Compound; Space group; System; Theory; Remark; Result
LaLuV2O8; I-4m2, no. 119; (001) biaxial strain, ε_∥ = +1%, ε_⊥ = 0; PBEsol; -; static dielectric constant 13.8
RuGe2Al6; P-62m; -; HSEsol; -; density of states within about 0.2 eV of the Fermi level 0.215 states/eV per atom
InGa3N4; Pm; -; r²SCAN; -; highest zone-centre vibration of the computed cell 704.1 cm⁻¹
Ag2CdHfSe2Te2; Fmm2; -; r²SCAN; without LO-TO splitting; highest zone-center phonon frequency 224 cm-1